First-principles data

BaMg11Au (space group C2/m); DFT-r2SCAN; volume 24.1 Å³ per atom
Cs4IrO4 (space group C2/m); DFT-r2SCAN; net magnetic moment 0.00 μB per atom
GaGeO3 (space group P-31m); HSE06 with spin-orbit coupling where it matters, at 300 K; density-of-states mass of the electrons in HSE06 0.30 mₑ
ErCo2Si2 (space group I4/mmm); r2SCAN, for the best-conducting or the mean polarisation (remark: above a zero of ε1 at 1.94 eV that is too damped to count); energy of the lowest plasmon for the best-conducting or the mean polarisation 17.72 eV
spinel dimagnesium silicate; DD-RSH-CAM; theoretical excess of the least direct gap over the band gap by DD-RSH-CAM 0.03 eV
LaAg10Al2 (space group Fmmm), (010) surface; DFT-r2SCAN; work function 4.06 eV
LiV3O6 (space group R3); DFT-r2SCAN; volume 9.6 Å³ per atom
AgGeSiP3 (space group Cm); r2SCANh; theoretical least direct gap 0.48 eV; density 4.17 g/cm³; energy above competing phases 23 meV/atom